Computed values

SCAN+rVV10 gives RbKC2 (Pnma) (remark: doubtful: it includes the strain energy of another functional's geometry) a heat of formation of 0.13 eV/atom. GGA-PBEsol gives a (101) slab of Ca2LaZn3 (P4/mmm, tetragonal) (10.3 Å thin film) a surface energy per unit area of 1.01 J/m^2. LDA gives the (110) surface of Pb5S3Se2 (C2/m) (8.0 Å film) an ionization potential (IP) of 4.88 eV. r2SCAN+rVV10 predicts that a neutral Au vacancy in NiAuCu2Zn4 (R-3m) (32-atom cell) has a N(E) within ~0.4 eV of EF of 0.287 states/eV per atom.